Crystal	System	Theory	Remark	Result
reactant complex of the gas-phase reaction HfCp2Cl2 + SiH(NH2)3 → HfHCp2Cl + SiCl(NH2)3	singlet; second reactant: a molecular model of a hydride on nitride; surface modeled: silicon nitride	ωB97X-D3(BJ)	-	length of the Hf–Cl bond that is cleaved in the reaction 2.57 Å; Hf-Cl Mayer bond order (bond broken by the reaction) 0.88; length of the Si–H bond that is cleaved in the reaction 1.48 Å; Si-H Mayer bond order (bond broken by the reaction) 0.95; Hf-H internuclear distance for the bond formed in going from reactants to products 3.60 Å; hafnium-hydrogen bond order from Mayer analysis for the bond that the reaction forms 0.03
wurtzite AlN	oxygen dopant on a nitrogen site neighboring hydrogen at an interstitial site, charge +1, spin 1/2, about Cs symmetry, nucleus: Al with 4 N at 1.88 to 1.90 Å, 3.96 Å from the atom with the most spin, mean of 2 alike	DD-PBE0 on HSE06 geometries	this charge is never the stable one; the isotropic part lacks core polarization	isotropic ²⁷Al HFCC 27.4 MHz; axial part b of the aluminum-27 hyperfine interaction (A∥ = A_iso + 2b) 3.19 MHz